Simulation summary

formula, system, theory, remark, result
POF₃* dissociation to PF₃* + O* at the (211) surface of rhodium, -, r2SCAN+rVV10//rev-vdW-DF2, the same calculation in rev-vdW-DF2 missed its lab check; the slab's lower magnetic state isn't used, activation energy (Ea) relative to the adsorbed reactant state 0.12 eV; TS energy vs. gas-phase reactant -0.92 eV
"SiHN(CH₃)₂* -> SiN(CH₃)₂* + H* on IrSi(011) with Si termination, in the b < a < c setting", -, RPBE//rev-vdW-DF2, the saddle has no imaginary mode on a rigid slab, activation energy (Ea) relative to the adsorbed reactant state 0.74 eV
"CH₃I* -> CH₃* + I* on PtSi(011) with Si termination, in the b < a < c setting", -, r2SCAN+rVV10//rev-vdW-DF2, the same calculation in rev-vdW-DF2 missed its lab check, activation energy (Ea) relative to the adsorbed reactant state 0.45 eV; TS energy vs. gas-phase reactant -0.21 eV
CH₂NH* → CH₂N* + H* on the Si-terminated CoSi₂(111) surface, -, optB88-vdW//rev-vdW-DF2, the same calculation in rev-vdW-DF2 missed its lab check, activation energy (Ea) relative to the adsorbed reactant state 1.43 eV; TS energy vs. gas-phase reactant -0.15 eV
reaction dmap* → CH3N(CH2)CH2CH(CH3)O* + H* on Ni-terminated δ-Ni2Si(100) (axes b < a < c), dmap: 1-dimethylamino-2-propoxide, optB88-vdW//rev-vdW-DF2, the same calculation in rev-vdW-DF2 missed its lab check, activation energy (Ea) relative to the adsorbed reactant state 1.12 eV
Cu(111): C₂H₄* → 2 CH₂*, -, rev-vdW-DF2, this method missed its lab check; the saddle has no imaginary mode on a rigid slab, activation energy (Ea) relative to the adsorbed reactant state 1.80 eV; TS energy vs. gas-phase reactant 1.38 eV
the reaction Ta(N(CH3)2)5(NH3)* → Ta(N(CH3)2)5* + NH3* on N-terminated ε-TaN(10-11), -, RPBE//rev-vdW-DF2, the top lies below the separated reactants or products, activation energy (Ea) relative to the adsorbed reactant state -0.04 eV
SiHCl₂* → SiHCl* + Cl* on the Si-terminated Mo₃Si(110) surface, -, RPBE//rev-vdW-DF2, -, activation energy (Ea) relative to the adsorbed reactant state 0.21 eV
decomposition of chemisorbed or physisorbed N(CH₃)₂ to surface-bound CH₃NCH₂ and H on Ni/Si-terminated NiSi(111), -, r2SCAN+rVV10//rev-vdW-DF2, the same calculation in rev-vdW-DF2 missed its lab check, activation energy (Ea) relative to the adsorbed reactant state 0.93 eV
reaction Ti(N(CH3)2)2(NH)Cl2* → Ti(N(CH3)2)2Cl2* + NH* on N/Ti-terminated TiN(100), -, rev-vdW-DF2, this method missed its lab check, activation energy (Ea) relative to the adsorbed reactant state 2.18 eV
decomposition of chemisorbed or physisorbed CH₃NCH to surface-bound CH₃NC and H on Co/Si-terminated CoSi(100), -, rev-vdW-DF2, this method missed its lab check, activation energy (Ea) relative to the adsorbed reactant state 0.97 eV
reaction Ti(N(CH3)2)* → Ti* + N(CH3)2* on Si-terminated TiSi(210) (axes b < c < a), -, r2SCAN+rVV10//rev-vdW-DF2, the same calculation in rev-vdW-DF2 missed its lab check, activation energy (Ea) relative to the adsorbed reactant state 1.20 eV
reaction Ru(C6H6)(chd)* → Ru(chd)* + C6H6* on Ru(0001) precovered with 3.8 NH per nm², "1.59 nm² cell, chd: 1,3-cyclohexadiene", RPBE//rev-vdW-DF2, "the path may rise further; only an estimate, as no saddle converged; the reactant is unbound in this method, so this means little", activation energy (Ea) relative to the adsorbed reactant state 0.95 eV
reaction W((CH3)3CN)(N(CH3)2)2* → W((CH3)3CN)(N(CH3)2)* + N(CH3)2* on Si-terminated tetragonal WSi2(112), -, r2SCAN+rVV10//rev-vdW-DF2, "the same calculation in rev-vdW-DF2 missed its lab check; the barrier may be too low, as DFT didn't follow the whole path", activation energy (Ea) relative to the adsorbed reactant state 0.19 eV
elementary step SiCl₂F* → SiCl₂* + F* on Si-terminated MoSi₂(101̄1) (hexagonal phase), -, rev-vdW-DF2, this method missed its lab check, activation energy (Ea) relative to the adsorbed reactant state 0.05 eV
elementary step CH₃NH* + * → CH₃N* + H* on C54-TiSi₂(111) with Si termination, -, optB88-vdW//rev-vdW-DF2, the same calculation in rev-vdW-DF2 missed its lab check, activation energy (Ea) relative to the adsorbed reactant state 1.03 eV
splitting of adsorbed SiH₂I₂ into adsorbed SiHI₂ and one hydrogen adatom on the silicon-terminated (210) face of HfSi (axis lengths b < c < a), -, r2SCAN+rVV10//rev-vdW-DF2, the same calculation in rev-vdW-DF2 missed its lab check; it probably has a faster way to split, activation energy (Ea) relative to the adsorbed reactant state 0.23 eV; TS energy vs. gas-phase reactant -1.92 eV
BOH* dissociation to OH* + B* at the (110) surface of tungsten, -, r2SCAN+rVV10//rev-vdW-DF2, the same calculation in rev-vdW-DF2 missed its lab check, activation energy (Ea) relative to the adsorbed reactant state 1.23 eV
the reaction Al(CH3)2F* → Al(CH3)2* + F* on Mo(321), -, rev-vdW-DF2, this method missed its lab check, activation energy (Ea) relative to the adsorbed reactant state 0.17 eV; TS energy vs. gas-phase reactant -2.22 eV
reaction acac* → CH3C(O)CC(CH3)O* + H* on Al-terminated RuAl(100), acac: acetylacetonate, RPBE//rev-vdW-DF2, -, activation energy (Ea) relative to the adsorbed reactant state 0.83 eV
decomposition of chemisorbed or physisorbed BBB to surface-bound B2 and B on Al/Ni-terminated NiAl(110), -, rev-vdW-DF2, this method missed its lab check; the saddle has no imaginary mode on a rigid slab; the surface itself rearranges, activation energy (Ea) relative to the adsorbed reactant state 1.11 eV
CH₃CH(CH₃)O(ads) → CH₃C(CH₃)O(ads) + H(ads) on Al-terminated γ-TiAl(110), -, r2SCAN+rVV10//rev-vdW-DF2, the same calculation in rev-vdW-DF2 missed its lab check; the slab's lower magnetic state isn't used, activation energy (Ea) relative to the adsorbed reactant state 1.66 eV
surface reaction cyclo[CCCH₂CH₂CCCH₂CH](a) → CCH₂CH₂CCCH₂CHC(a) on the Ir(111) facet, -, r2SCAN+rVV10//rev-vdW-DF2, the same calculation in rev-vdW-DF2 missed its lab check, activation energy (Ea) relative to the adsorbed reactant state 1.01 eV
AlH(CH₃)₂* → AlH(CH₃)* + CH₃* on Al-terminated θ-CuAl₂(001) with 21.9 preadsorbed Cu atoms per nm², surface cell area 1.46 nm², RPBE//rev-vdW-DF2, "the surface itself rearranges; the layer rearranges into a lower form than its reference; it may split as it lands; the layer has a lower arrangement that the search missed; counts from the reactant's rearranged layer; the top may be too high, as its layer is in a higher form than the reactant's; the layer is metastable", activation energy (Ea) relative to the adsorbed reactant state 1.13 eV
Hf(NH)I₃* → Hf(HI)NI₂* on Hf/N-terminated HfN(100), -, optB88-vdW//rev-vdW-DF2, the same calculation in rev-vdW-DF2 missed its lab check; the program warned about an electronic state, activation energy (Ea) relative to the adsorbed reactant state 3.26 eV
the reaction BHOC(CH3)(CHC(CH3)(O))* → BOC(CH3)(CHC(CH3)(O))* + H* on Co(0001), -, optB88-vdW//rev-vdW-DF2, the same calculation in rev-vdW-DF2 missed its lab check, activation energy (Ea) relative to the adsorbed reactant state 0.34 eV
the reaction CH2N* → HCN* + H* on Al-terminated Al3Ta(110), -, r2SCAN+rVV10//rev-vdW-DF2, the same calculation in rev-vdW-DF2 missed its lab check, activation energy (Ea) relative to the adsorbed reactant state 1.69 eV
reaction cyclo[CH(Si)CHCHCHCH]* → (Cp)* + Si* on Si-terminated NbSi2(10-12), -, optB88-vdW//rev-vdW-DF2, "the same calculation in rev-vdW-DF2 missed its lab check; the barrier may be too low, as DFT didn't follow the whole path", activation energy (Ea) relative to the adsorbed reactant state 1.02 eV
fragmentation of surface-bound MoO(NH)(OH) into surface-bound MoO(NH) and OH on the (001) face of beta-Mo₂N terminated by molybdenum and nitrogen, -, rev-vdW-DF2, this method missed its lab check; the program warned about an electronic state, activation energy (Ea) relative to the adsorbed reactant state 0.54 eV
CH₃CH₂C* → CH₃CHC* + H* on the Si-terminated TaSi₂(101̄2) surface, -, RPBE//rev-vdW-DF2, -, activation energy (Ea) relative to the adsorbed reactant state 0.96 eV
the reaction AlH2F* → AlH2* + F* on Al-terminated Al3Ti(110), -, r2SCAN+rVV10//rev-vdW-DF2, the same calculation in rev-vdW-DF2 missed its lab check, activation energy (Ea) relative to the adsorbed reactant state 0.65 eV; TS energy vs. gas-phase reactant -1.46 eV